Calculated properties

layered hexagonal (held flat) GaN with Sr on 4.17% of the cation sites and Zr on 4.17% of the cation sites, stress-free, one quasi-random Ga44Sr2Zr2N48 cell
functional: HSE06 on r²SCAN+rVV10 geometries
remark: not checked against measurements
highest filled level relative to the wurtzite phase's (aligned at the anions): 0.32 eV
lowest empty level relative to the wurtzite phase's (aligned at the anions): -0.05 eV

NaCl-type Al0.67Sc0.33N with silicon substituting for 4.17% of the cations and carbon for 4.17% of the anions, cell and ions relaxed to zero stress, single Al30Sc16Si2C2N46 SQS cell
functional: HSE06 on r²SCAN+rVV10 geometries
remark: not checked against measurements
highest filled level relative to the wurtzite phase's (aligned at the anions): 0.29 eV
lowest empty level relative to the wurtzite phase's (aligned at the anions): -0.70 eV

ZnO in the layered hexagonal phase constrained to stay flat, with S replacing 8.33% of the anions, Zn48O44S4 supercell, zero stress
functional: HSE06 on r²SCAN+rVV10 geometries
remark: not checked against measurements
highest filled level relative to the wurtzite phase's (aligned at the anions): 0.04 eV
lowest empty level relative to the wurtzite phase's (aligned at the anions): 0.02 eV

Al0.67Sc0.33N in the flat-layer P6_3/mmc-type hexagonal structure (planarity imposed), with Ca on 8.33% and Ti on 8.33% of cation sites, cell and ions relaxed to zero stress, single Al24Sc16Ti4Ca4N48 SQS cell
functional: HSE06 on r²SCAN+rVV10 geometries
remark: not checked against measurements
highest filled level relative to the wurtzite phase's (aligned at the anions): 0.58 eV
lowest empty level relative to the wurtzite phase's (aligned at the anions): -0.37 eV

layered hexagonal (held flat) GaN with Mg on 6.25% of the cation sites and Mo on 2.08% of the cation sites, stress-free, one quasi-random Ga44Mg3MoN48 cell
functional: HSE06 on r²SCAN+rVV10 geometries
remark: not checked against measurements
highest filled level relative to the wurtzite phase's (aligned at the anions): 0.40 eV
lowest empty level relative to the wurtzite phase's (aligned at the anions): 0.29 eV

halite-structured ZnO with a cation-site Na occupancy of 8.33% and compensating oxygen vacancies making up 4.17% of the O sublattice, cell and ions relaxed to zero stress, single Zn44Na4O46 SQS cell
functional: HSE06 on r²SCAN+rVV10 geometries
remark: not checked against measurements
highest filled level relative to the wurtzite phase's (aligned at the anions): -0.08 eV
lowest empty level relative to the wurtzite phase's (aligned at the anions): 0.05 eV

AlN in the flat-layer P6_3/mmc-type hexagonal structure (planarity imposed), with Sr on 8.33% and Zr on 8.33% of cation sites, cell and ions relaxed to zero stress, single Al40Sr4Zr4N48 SQS cell
functional: HSE06 on r²SCAN+rVV10 geometries
remark: not checked against measurements
highest filled level relative to the wurtzite phase's (aligned at the anions): 0.49 eV
lowest empty level relative to the wurtzite phase's (aligned at the anions): 0.18 eV

rock salt Al0.67Sc0.33N with P on 4.17% of the anion sites, stress-free, one quasi-random Al32Sc16P2N46 cell
functional: HSE06 on r²SCAN+rVV10 geometries
remark: not checked against measurements
highest filled level relative to the wurtzite phase's (aligned at the anions): 0.86 eV
lowest empty level relative to the wurtzite phase's (aligned at the anions): -0.54 eV

layered hexagonal (held flat) ZnO with Na on 16.7% of the cation sites and Ga on 16.7% of the cation sites, stress-free, one quasi-random Zn32Na8Ga8O48 cell
functional: HSE06 on r²SCAN+rVV10 geometries
remark: not checked against measurements
highest filled level relative to the wurtzite phase's (aligned at the anions): -0.29 eV
lowest empty level relative to the wurtzite phase's (aligned at the anions): 0.10 eV

zinc blende GaN co-doped with 8.33% Zn and 8.33% Sn on the cation sites, cell and ions relaxed to zero stress, single Ga40Zn4Sn4N48 SQS cell
functional: HSE06 on r²SCAN+rVV10 geometries
remark: not checked against measurements
highest filled level relative to the wurtzite phase's (aligned at the anions): 0.14 eV
lowest empty level relative to the wurtzite phase's (aligned at the anions): -0.07 eV

B3 (zinc blende) Zn0.67Mg0.33O with 2.08% of the anion sites substituted by Se, cell and ions relaxed to zero stress, single Zn32Mg16O47Se SQS cell
functional: HSE06 on r²SCAN+rVV10 geometries
remark: not checked against measurements
highest filled level relative to the wurtzite phase's (aligned at the anions): 0.06 eV
lowest empty level relative to the wurtzite phase's (aligned at the anions): -0.12 eV